Calculated properties

With HSE06 on r2SCAN geometries, we obtain for a Zn atom (neighbours O at 1.93, 1.96 and 2.00 Å; H at 1.65 Å; nearest metal Ga at 2.81 Å; 1.65 Å from the defect) at interstitial H (charge -1; as H on metal; nearest metals Zn at 1.7 Å, Ga at 1.7 Å, Ga at 2.8 Å, Ga at 3.0 Å and Ga at 3.4 Å) in a-Ga-Zn-O (cation ratio Ga:Zn = 2:1) (remark: such values missed their lab check; a learned potential made the glass; usually not the lowest form at this charge) a ⁶⁷Zn quadrupole coupling constant (C_Q) of 12.3 MHz and an EFG tensor asymmetry of 0.72. Calculations on a Zn atom (bonded to 4 O; 3.77 Å from the defect) at an O vacancy holding two H (charge +2; as one H on metal and a hydroxyl; the missing O was bonded to 4 Zn; nearest metals Zn at 1.9 Å, Zn at 1.9 Å, Zn at 2.0 Å, Zn at 2.0 Å and Ga at 3.6 Å) in amorphous indium gallium zinc oxide with an atomic ratio of In:Ga:Zn = 5:1:6 with r²SCAN (remark: such values missed their lab check; a learned potential made the glass) yield a ⁶⁷Zn quadrupole coupling constant (C_Q) of 9.3 MHz and an EFG tensor asymmetry of 0.14. With r²SCAN, we obtain for a Zn atom (bonded to 4 O; 3.97 Å from the defect) at an O vacancy holding one H (charge -1; as H on metal; the missing O was bonded to 4 Zn; nearest metals Zn at 1.7 Å, Zn at 1.8 Å, Zn at 1.9 Å, Zn at 2.1 Å and Zn at 3.2 Å) in amorphous In-Zn oxide (In:Zn = 1:5) (remark: such values missed their lab check; a learned potential made the glass; it may ionize in a larger cell; metals trap two of the electrons, and in HSE06 such forms are almost never as stable as charge +1) a ⁶⁷Zn quadrupole coupling constant (C_Q) of 21.0 MHz and an EFG tensor asymmetry of 0.16. Calculations on a Zn atom (bonded to 4 O at 1.91 to 2.01 Å) in amorphous indium gallium zinc oxide with an atomic ratio of In:Ga:Zn = 1:3:6 (melt-quench model no. 6, without defects) with LAK on r2SCAN geometries (remark: such values missed their lab check; a learned potential made the glass) yield a ⁶⁷Zn quadrupole coupling constant (C_Q) of 13.9 MHz. With LAK on r2SCAN geometries, we obtain for a Zn atom (bonded to 3 O; to 4 O without the defect; 2.47 Å from the defect) at an O vacancy (charge +2; the missing O was bonded to 1 In and 3 Zn; nearest metals Zn at 1.8 Å, In at 2.5 Å, Zn at 2.5 Å, Zn at 2.6 Å and In at 3.3 Å) in a-In-Zn-O (cation ratio In:Zn = 1:2) (remark: such values missed their lab check; a learned potential made the glass; includes a lasting rearrangement of the glass) a ⁶⁷Zn quadrupole coupling constant (C_Q) of 52.3 MHz. Calculations on a Zn atom (bonded to 5 O; 2.79 Å from the defect) at an O vacancy holding one H (charge +1; as H on metal; the missing O was bonded to 2 Ga and 1 Zn; nearest metals Ga at 1.7 Å, Zn at 2.1 Å, Ga at 2.8 Å, Zn at 2.9 Å and In at 3.4 Å) in amorphous indium gallium zinc oxide with an atomic ratio of In:Ga:Zn = 2:1:2 with r²SCAN (remark: such values missed their lab check; a learned potential made the glass; includes a lasting rearrangement of the glass) yield a ⁶⁷Zn quadrupole coupling constant (C_Q) of -21.9 MHz and an EFG tensor asymmetry of 0.56. Calculations on a Zn atom (with a share of the trapped electrons; neighbours O at 2.00, 2.09 and 2.17 Å; nearest metal Ga at 2.44 Å; 5.45 Å from the defect) at an O vacancy holding one H (charge -1; as H on metal; the missing O was bonded to 2 Ga and 1 Zn; nearest metals Zn at 1.7 Å, Ga at 1.9 Å, Zn at 2.5 Å, Zn at 3.0 Å and Ga at 3.1 Å) in a-Ga-Zn-O (cation ratio Ga:Zn = 1:1) with LAK on r2SCAN geometries (remark: such values missed their lab check; a learned potential made the glass; metals trap two of the electrons; includes a lasting rearrangement of the glass) yield a ⁶⁷Zn quadrupole coupling constant (C_Q) of -22.0 MHz and an EFG tensor asymmetry of 0.29. With r²SCAN, we obtain for a Zn atom (bonded to 5 O; 2.42 Å from the defect) at an O vacancy holding one H (charge -1; as H on metal; the missing O was bonded to 1 Ga and 3 Zn; nearest metals Zn at 1.7 Å, Ga at 1.9 Å, Zn at 1.9 Å, Zn at 2.0 Å and Zn at 3.5 Å) in amorphous Ga-Zn oxide (Ga:Zn = 1:2) (remark: such values missed their lab check; a learned potential made the glass; it may ionize in a larger cell; metals trap two of the electrons, and in HSE06 such forms are almost never as stable as charge +1) a ⁶⁷Zn quadrupole coupling constant (C_Q) of 15.3 MHz and an EFG tensor asymmetry of 0.47. With r²SCAN, we obtain for a Zn atom (neighbours O at 1.93, 2.02 and 2.08 Å; H at 1.73 Å; nearest metal In at 3.09 Å; 1.73 Å from the defect) at an O vacancy holding one H (charge +1; as H on metal; the missing O was bonded to 2 In and 2 Zn; nearest metals Zn at 1.9 Å, In at 2.2 Å, In at 2.3 Å, Zn at 2.7 Å and In at 3.8 Å) in amorphous In-Zn oxide (In:Zn = 5:1) (remark: such values missed their lab check; a learned potential made the glass) a ⁶⁷Zn quadrupole coupling constant (C_Q) of -12.8 MHz and an EFG tensor asymmetry of 0.13. With HSE06 on r2SCAN geometries, we obtain for a Zn atom (bonded to 4 O; 3.00 Å from the defect) at interstitial H (charge -1; as a hydroxyl; nearest metals In at 2.4 Å, In at 2.5 Å, Zn at 2.6 Å, In at 2.7 Å and In at 2.8 Å) in a-In-Zn-O (cation ratio In:Zn = 2:1) (remark: such values missed their lab check; a learned potential made the glass; it may ionize in a larger cell; metals trap two of the electrons, and in HSE06 such forms are almost never as stable as charge +1; includes a lasting rearrangement of the glass; the sign means little, as η is near 1) a ⁶⁷Zn quadrupole coupling constant (C_Q) of 21.6 MHz. With r2SCAN with semicore states, we obtain for a Zn atom (bonded to 4 O at 1.88 to 2.11 Å) in amorphous indium gallium zinc oxide with an atomic ratio of In:Ga:Zn = 1:4:1 (melt-quench model no. 8, without defects) (remark: such values missed their lab check; a learned potential made the glass; the sign means little, as η is near 1) a ⁶⁷Zn quadrupole coupling constant (C_Q) of 20.1 MHz. Calculations on a Zn atom (bonded to 4 O; 3.82 Å from the defect) at interstitial H (charge -1; as a hydroxyl; nearest metals Zn at 2.5 Å, Zn at 2.7 Å, Zn at 2.8 Å, Zn at 2.8 Å and Ga at 3.0 Å) in amorphous indium gallium zinc oxide with an atomic ratio of In:Ga:Zn = 1:1:4 with LAK on r2SCAN geometries (remark: such values missed their lab check; a learned potential made the glass; metals trap two of the electrons, and in HSE06 such forms are almost never as stable as charge +1) yield a ⁶⁷Zn quadrupole coupling constant (C_Q) of 16.5 MHz. With LAK on r2SCAN geometries, we obtain for a Zn atom (bonded to 3 O; to 4 O without the defect; 2.51 Å from the defect) at an O vacancy holding one H (charge +1; as H on metal; the missing O was bonded to 1 Ga and 2 Zn; nearest metals Ga at 1.9 Å, Zn at 1.9 Å, Zn at 2.5 Å, Ga at 3.3 Å and Zn at 3.4 Å) in amorphous indium gallium zinc oxide with an atomic ratio of In:Ga:Zn = 1:1:2 (remark: such values missed their lab check; a learned potential made the glass) a ⁶⁷Zn quadrupole coupling constant (C_Q) of 51.8 MHz. Calculations on a Zn atom (bonded to 4 O; 3.65 Å from the defect) at interstitial H (charge -1; as H on metal; nearest metals In at 1.8 Å, Zn at 2.5 Å, Zn at 2.6 Å, Zn at 2.7 Å and Zn at 3.2 Å) in a-In-Zn-O (cation ratio In:Zn = 1:3) with HSE06 on r2SCAN geometries (remark: such values missed their lab check; a learned potential made the glass; usually not the lowest form at this charge) yield a ⁶⁷Zn quadrupole coupling constant (C_Q) of -17.2 MHz. Calculations on a Zn atom (bonded to 4 O; 2.86 Å from the defect) at an O vacancy (charge +2; the missing O was bonded to 2 Ga and 1 Zn; nearest metals Zn at 2.1 Å, Ga at 2.4 Å, Zn at 2.9 Å, Ga at 2.9 Å and In at 3.1 Å) in a-InGaZnO4 with HSE06 on r2SCAN geometries (remark: such values missed their lab check; a learned potential made the glass) yield a ⁶⁷Zn quadrupole coupling constant (C_Q) of -15.6 MHz. Calculations on a Zn atom (neighbours O at 1.99, 2.01 and 2.06 Å; H at 1.56 Å; nearest metal Zn at 3.03 Å; 1.56 Å from the defect) at an O vacancy holding two H (charge 0; as two H on metals; the missing O was bonded to 3 In and 1 Zn; nearest metals In at 2.0 Å, In at 2.1 Å, Zn at 2.5 Å, In at 2.6 Å and Zn at 3.2 Å) in amorphous indium gallium zinc oxide with an atomic ratio of In:Ga:Zn = 2:1:3 with HSE06 on r2SCAN geometries (remark: such values missed their lab check; a learned potential made the glass) yield a ⁶⁷Zn quadrupole coupling constant (C_Q) of -25.1 MHz and an EFG tensor asymmetry of 0.81. Calculations on a Zn atom (bonded to 4 O; 3.04 Å from the defect) at an O vacancy with one H 2.4 Å away (charge -1; as H on metal; the missing O was bonded to 3 Ga; the metals nearest to the vacant site are Ga at 1.4 Å, Zn at 2.0 Å, Ga at 2.3 Å, Zn at 3.0 Å and Ga at 3.2 Å) in amorphous In-Ga-Zn oxide (In:Ga:Zn = 1:2:1) with r²SCAN (remark: such values missed their lab check; a learned potential made the glass; metals trap two of the electrons, and in HSE06 such forms are almost never as stable as charge +1) yield a ⁶⁷Zn quadrupole coupling constant (C_Q) of -19.8 MHz and an EFG tensor asymmetry of 0.38. Calculations on a Zn atom (bonded to 4 O; 3.76 Å from the defect) at interstitial H (charge -1; as H on metal; nearest metals Ga at 1.6 Å, In at 2.3 Å, Zn at 2.7 Å, In at 2.8 Å and In at 3.3 Å) in amorphous indium gallium zinc oxide with an atomic ratio of In:Ga:Zn = 3:2:1 with LAK on r2SCAN geometries (remark: such values missed their lab check; a learned potential made the glass; usually not the lowest form at this charge) yield a ⁶⁷Zn quadrupole coupling constant (C_Q) of 46.7 MHz. With LAK on r2SCAN geometries, we obtain for a Zn atom (bonded to 4 O at 1.91 to 2.08 Å) (the lower in coupling of 2 such) in a-Ga-Zn-O (cation ratio Ga:Zn = 1:5) (melt-quench model no. 4, without defects) (remark: such values missed their lab check; a learned potential made the glass) a ⁶⁷Zn quadrupole coupling constant (C_Q) of 24.8 MHz. With HSE06 on r2SCAN geometries, we obtain for a Zn atom (bonded to 5 O; 3.94 Å from the defect) at an O vacancy holding one H (charge -1; as H on metal; the missing O was bonded to 2 Ga and 1 Zn; nearest metals Ga at 1.6 Å, Zn at 1.7 Å, Ga at 1.9 Å, Ga at 2.9 Å and Zn at 3.4 Å) in amorphous In-Ga-Zn oxide (In:Ga:Zn = 1:3:2) (remark: such values missed their lab check; a learned potential made the glass; it may ionize in a larger cell; metals trap two of the electrons, and in HSE06 such forms are almost never as stable as charge +1) a ⁶⁷Zn quadrupole coupling constant (C_Q) of -14.0 MHz.